[DFT-r2SCAN] W2B (Cmcm): theoretical density = 17.12 g/cm3, energy relative to competing phases = 26 meV per atom, cohesive energy E_c = 7.61 eV atom⁻¹, electronic DOS g(E_F) = 0.36 per eV per atom [experiment: W2B (I4/mcm): density = 17.09 g/cm³]
[r²SCAN+D4] SiAsCl (Pnnm): theoretical density = 3.14 g/cm3, energy relative to competing phases = 42 meV per atom
[r²SCAN+rVV10] SrCuTeF (P4/nmm): theoretical density = 6.09 g/cm3, energy relative to competing phases = 3 meV per atom, cohesive energy E_c = 4.50 eV atom⁻¹
[r²SCAN+rVV10] CsAuCl3 (I4/mcm), no spin: theoretical density = 5.05 g/cm3, cohesive energy E_c = 3.02 eV atom⁻¹, electronic DOS g(E_F) = 0.072 per eV per atom
[DFT-r2SCAN] Y2RhAg (P4/mmm): theoretical density = 7.37 g/cm3, energy relative to competing phases = 2 meV per atom, cohesive energy E_c = 4.74 eV atom⁻¹, electronic DOS g(E_F) = 0.60 per eV per atom
[vdW-DF-cx] TlIn2Cl3 (C2/m): theoretical density = 5.24 g/cm3
[r²SCAN+rVV10] ordered Ag2Br2.5Cl0.5 (Cm): theoretical density = 5.69 g/cm3, energy relative to competing phases = 54 meV per atom, cohesive energy E_c = 2.50 eV atom⁻¹
[DFT-r2SCAN] ScRhH4 (P4/mmm): theoretical density = 5.43 g/cm3, energy relative to competing phases = 139 meV per atom, electronic DOS g(E_F) = 0.15 per eV per atom
[DFT-r2SCAN] Li2ZnAl2O5 (P21): theoretical density = 3.41 g/cm3, energy relative to competing phases = 26 meV per atom, cohesive energy E_c = 5.28 eV atom⁻¹
[DFT-r2SCAN] cubic CdS (F-43m): theoretical density = 4.73 g/cm3, energy relative to competing phases = -414 meV per atom, cohesive energy E_c = 2.82 eV atom⁻¹ [experiment: density = 4.82 g/cm³ (cubic); CdS (P63mc): cohesive energy = 131.6 kcal/mol]
[DFT-r2SCAN] cubic perovskite CsCaCl3: theoretical density = 2.93 g/cm3, energy relative to competing phases = -17 meV per atom, cohesive energy E_c = 3.95 eV atom⁻¹ [experiment: density = 2.9 g/cm³]
[DFT-r2SCAN] ordered InSe0.5S0.5 (R-3m): theoretical density = 5.96 g/cm3, energy relative to competing phases = 157 meV per atom, cohesive energy E_c = 3.11 eV atom⁻¹, electronic DOS g(E_F) = 0.50 per eV per atom
[rev-vdW-DF2] TlCa2SbTe4 (Cmmm): theoretical density = 5.78 g/cm3, energy relative to competing phases = 20 meV per atom
[DFT-r2SCAN] Si2B3O4N3 (Cmm2), no spin: theoretical density = 1.92 g/cm3, cohesive energy E_c = 6.59 eV atom⁻¹
[r²SCAN+rVV10] Ge2SCl2 (Cmcm): theoretical density = 2.95 g/cm3, energy relative to competing phases = 37 meV per atom, cohesive energy E_c = 3.42 eV atom⁻¹
[r²SCAN+rVV10] BiTh2AsN2 (Amm2): theoretical density = 9.49 g/cm3, cohesive energy E_c = 6.17 eV atom⁻¹, electronic DOS g(E_F) = 0.028 per eV per atom